{"compound": "bilayer of α-In2Se3-type Ga2Se3 (fourfold side down) in AbBcA BaAcB stacking", "system": "stacking listed bottom to top, anions in uppercase", "method": "rev-vdW-DF2 with spin-orbit coupling", "remark": "not checked against measurements; rough, as the gap is nearly or fully closed", "valence band edge position EV relative to E_vac above the slab (at 0.29 of the path from Γ to M) [eV]": -6.164, "fraction of the VBM probability density in layer 1 from the bottom [%]": 0.00, "fraction of the VBM probability density in layer 2 from the bottom [%]": 100, "vacuum-aligned CBM at the Gamma point (top-side vacuum reference) [eV]": -6.113, "layer-resolved CBM weight (layer 1, numbered bottom to top) [%]": 88, "layer-resolved CBM weight (layer 2, numbered bottom to top) [%]": 12}
{"compound": "amorphous SiOₓ with x = 1.75 (modelled as Si40O70)", "system": "reaction Si-O + NH3 → Si-NH2 + H-O of one molecule with one Si-O bond, at one 1.63 Å bond picked as typical, with the attacked Si bonded to 3 O and 1 Si, and the leaving O to 2 Si at an angle of 147° to the bond", "method": "r²SCAN+rVV10", "remark": "not checked against measurements; the glass is a bond-switching model; other bonds change too", "ΔE(free molecule + empty glass → pre-reaction complex) [eV]": -0.11}
{"compound": "dicobalt hexacarbonyl tert-butylacetylene adsorbed on a free monolayer of MoS2, with one top S in 16 missing", "system": "coverage 0.72 per nm², intact", "method": "r²SCAN+rVV10", "distortion energy of the surface on adsorption [eV]": 0.00, "molecular deformation energy on adsorption [eV]": 0.01, "adsorbate-surface interaction energy relative to the deformed fragments [eV]": -0.90, "non-local van der Waals contribution to the adsorption energy [eV]": -0.73}
{"compound": "single copper solute atom on a substitutional site 0.7 Å below the (111) surface of molybdenum", "method": "rev-vdW-DF2", "remark": "this method missed its lab check on pure metals; reference state: run without spin, though it may be magnetic", "ΔE_seg (this site minus the equivalent site at 5.2 Å depth) [eV]": -1.02}
{"compound": "reaction of aqueous HF with GeH(SiH3)2-H (a cluster model of SiGe) that breaks the Ge-H bond", "system": "adduct-free direct pathway, 1 M etchant, 3 added explicit waters", "method": "PBE0-D3(BJ)/SMD//B3LYP-D4", "remark": "this method missed its lab check; ωB97M-V's barriers for Ge and SiGe are far above those from measured etch rates", "Gibbs energy of activation at 25 °C taken as the largest increase from the reactants or any preceding minimum [kJ mol⁻¹]": 143.6, "log₁₀(k_TST/s⁻¹) per bond (25 °C, [etchant] = 1 M)": -12.4}
{"compound": "YAG (Y3Al5O12)", "system": "lanthanum on the yttrium site", "method": "DD-RSH-CAM", "remark": "not converged with the cell's size; less sure for a partly filled d or f shell; the carriers may be the host's own; a charge may not be stable; the host's gap may be too wide", "(0/-1) thermodynamic transition level above the valence band edge [eV]": 7.46, "(0/-1) thermodynamic transition level below the conduction band edge [eV]": 0.63}
{"compound": "reaction Co(Me-amd)2* → Co(CH3NC(CH3)NCH2)(Me-amd)* + H* on Co(0001)", "system": "Me-amd: N,N'-dimethylacetamidinate", "method": "rev-vdW-DF2", "C-H bond length in the transition state (breaking bond) [angstrom]": 1.49, "TS imaginary mode frequency with a frozen slab (absolute value) [cm^-1]": 934, "net atomic Bader charges summed over the adsorbate in the transition state [e]": -0.89, "zero-point energy contribution to the forward activation barrier [eV]": -0.18}
{"compound": "wurtzite Al0.75Sc0.25N with Lu on 12.5% of the cation sites", "system": "stress-free, one quasi-random Al30Sc12Lu6N48 cell", "method": "r2SCAN", "remark": "the same calculation in r2SCAN+rVV10 missed its lab check", "ordinary component of the high-frequency dielectric tensor, E ⊥ c": 5.05, "ε∞ (E ∥ c)": 5.30}
{"compound": "cubic MgO (210) surface", "space_group": "Fm-3m, #225", "system": "relaxed 1×1 slab, Mg–O-terminated on both sides, thickness 15.9 Å, interlayer spacing 0.94 Å at the cleavage plane", "method": "r2SCAN", "remark": "may be a surface state", "ionization energy from the highest occupied level [eV]": 5.57}
{"compound": "dissociation of adsorbed CH2N into adsorbed CH2 and N on W(110)", "method": "rev-vdW-DF2", "C-N bond length in the transition state (breaking bond) [angstrom]": 2.02, "TS imaginary mode frequency with a frozen slab (absolute value) [cm^-1]": 497, "net atomic Bader charges summed over the adsorbate in the transition state [e]": -1.52, "zero-point energy contribution to the forward activation barrier [eV]": -0.13}
{"compound": "a-In–Ga–Zn–O with cation ratio In:Ga:Zn = 5:1:3", "system": "O atom (bonded to 4 Zn; 3.67 Å from the defect) at interstitial H (charge -1; as a hydroxyl; nearest metals Zn at 2.4 Å, Zn at 2.5 Å, In at 2.5 Å, In at 2.9 Å and In at 3.3 Å)", "method": "r2SCAN", "remark": "not checked against measurements; a learned potential made the glass; it may ionize in a larger cell; metals trap two of the electrons, and in HSE06 such forms are almost never as stable as charge +1; includes a lasting rearrangement of the glass; without the cell's charged background, about 0.2 eV higher per unit of positive charge; with the core hole its sign may differ", "initial-state chemical shift of the O 1s binding energy from its mean in the defect-free film [eV]": 0.47, "initial-state ΔBE(O 1s) vs. the same atom without the defect [eV]": -0.09}
{"compound": "am-Al2O3 with a surface OH concentration of 7.2 per nm²", "system": "O atom (bonded to C, and to Al of the surface) of intact adsorbed acetone, surface coverage 0.90 nm⁻²", "method": "r²SCAN ΔSCF on r²SCAN+rVV10 geometries", "remark": "one small patch, and a learned potential made the glass; the surface is metastable, as it has a lower form", "O 1s core-level shift excluding final-state screening, relative to the same line of the substrate [eV]": 2.24}
{"compound": "the reaction SiHF3* → SiHF2* + F* on Ru/Si-terminated CsCl-type RuSi(110)", "method": "r²SCAN+rVV10//rev-vdW-DF2", "remark": "the same calculation in rev-vdW-DF2 missed its lab check; the barrier may be too low, as DFT didn't follow the whole path; it probably has a faster way to split; DFT didn't follow the whole path", "ETS relative to the gas-phase reactant [eV]": 0.75}
{"compound": "Sb adatom on a free-standing 1T-HfSe2 monolayer with a nearest-neighbour Se divacancy across the layer, one vacancy in the top and one in the bottom face", "method": "RPBE on r²SCAN+rVV10 geometries", "remark": "not checked against measurements; may not be converged; the empty opening is metastable; leaving the opening costs more", "energy barrier for passing through the monolayer from the landing site [eV]": 1.48}
{"compound": "wet-etch step in which aqueous HF2⁻ breaks the Si-Ge bond of the SiGe cluster model SiH2(OH)-Ge(SiH3)3", "system": "plus 3 explicit H2O, etchant conc. 1 M, proceeding associatively", "method": "ωB97M-V/C-PCM//B3LYP-D4", "remark": "this method missed its lab check; rough, as its top isn't a saddle; ωB97M-V's barriers for Ge and SiGe are far above those from measured etch rates", "Gibbs energy of activation at 25 °C taken as the largest increase from the reactants or any preceding minimum [kJ mol⁻¹]": 72.4, "log₁₀(k_TST/s⁻¹) per bond (25 °C, [etchant] = 1 M)": 0.1}
{"compound": "α-cristobalite SiO2(101) terminated by 4.9 non-geminal single silanol groups per nm²", "system": "reaction O-AlMe(OiPr)* + NH3 → O-Al(NH2)(OiPr)* + CH4 (co-reactant's ligand exchange; following O-H* + AlMe2(OiPr) → O-AlMe(OiPr)* + CH4; the grafted Al is bonded to one O and one OH of the surface), 1.63 nm² surface cell", "method": "r²SCAN+rVV10", "remark": "not checked against measurements", "reactant adsorption energy (negative if bound) [eV]": -0.85, "E_rxn (separated products vs. separated reactants) [eV]": -0.73, "E_rxn at the most stable site found (separated products vs. separated reactants) [eV]": -0.95, "ΔE_rxn from the separated reactants to the adsorbed products, prior to desorption [eV]": -0.90, "energy cost of desorbing the gaseous product from the surface [eV]": 0.16}
{"compound": "atomic boron adsorbed on the Al–Sc-terminated (111) surface of Al3Sc", "system": "B at 1.1 at./nm², strongest binding site", "method": "rev-vdW-DF2", "remark": "this method missed its lab check on pure metals", "boron adsorption energy ΔE_ads referenced to BH3(g) − 3/2 H2(g) (negative values are exothermic) [eV]": -0.37}
{"compound": "O-site Cl in amorphous In-Zn mixed oxide ([In]:[Zn] = 1:5)", "system": "O site, d(O–Zn) = 1.96, 1.98, 2.00 Å and d(O–In) = 2.23 Å in the defect-free cell", "method": "HSE06", "remark": "a learned potential made the glass; not checked against measurements; one site in one model; includes a lasting rearrangement of the glass", "(+1/-1) thermodynamic transition level below the conduction band edge [eV]": -1.59}
{"compound": "a free-standing (210) film of 8 cation layers cut from antipolar orthorhombic (Pbca) ZrO2", "system": "indexed on a 10.1 × 5.3 × 5.1 Å cell, bare", "method": "PBEsol on r²SCAN+rVV10 geometries", "remark": "not checked against measurements", "surface energy σ (mean of both faces) [J m⁻²]": 1.50, "excess energy over the monoclinic bulk crystal (space group P21/c) [meV per cation]": 475.5, "energy of the parent bulk crystal relative to the bulk monoclinic (P21/c) phase [meV per cation]": 41.0, "size of the vacuum-level shift from one face to the other [eV]": 0.00}
{"compound": "*MoO2Br → *MoO2 + *Br on t-MoSi2(112) (tetragonal phase, Si-terminated)", "method": "RPBE//rev-vdW-DF2", "remark": "this method puts whole depositions too far uphill; the surface itself rearranges", "energy change of the surface reaction, each species adsorbed on its own [eV]": -0.35}
{"compound": "gas-phase dissociative electron attachment e⁻ + AlPhCl2 → AlPhCl + Cl⁻", "method": "CCSD(T)//ωB97X-D3(BJ)", "remark": "not checked against measurements", "minimum energy thermochemically required for the reaction at 0 K [eV]": 1.62}
{"compound": "restructured bare (001) surface of monoclinic HfO2 following exchange of 5.7 oxygen atoms per nm² for 2 Cl apiece", "system": "1.05 nm² surface cell", "method": "r²SCAN+rVV10", "remark": "a rebuilt layer, which a real surface needn't reach", "vacuum potential energy step change from the unmodified surface, relative to the deep-slab potential [eV]": 0.42}
{"compound": "hexagonal Ta2V3Si", "space_group": "P6_3/mmc, #194", "system": "r²SCAN geometry", "method": "PBEsol + Boltzmann transport with a constant relaxation time", "remark": "the same calculation in r2SCAN missed its lab check on Hall coefficients for a constant mean free path", "ordinary Hall coefficient R0 at 295 K in a weak field parallel to a (negative for electron-like carriers) [×10⁻¹⁰ m³/C]": 3.14, "low-field ordinary Hall coefficient RH at 295 K for B ∥ c [×10⁻¹⁰ m³/C]": -0.031, "direction-averaged initial slope dρ_H/dB of the ordinary Hall resistivity at 295 K (negative if electron-like) [×10⁻¹⁰ m³/C]": 2.08}
{"compound": "zincblende CdS", "system": "interstitial phosphorus", "method": "DD-RSH-CAM", "remark": "a lower state may be missing; the guest may have taken a host atom's site; this method missed its lab check", "(0/-1) thermodynamic transition level above the valence band edge [eV]": 2.32, "(0/-1) thermodynamic transition level below the conduction band edge [eV]": 0.36}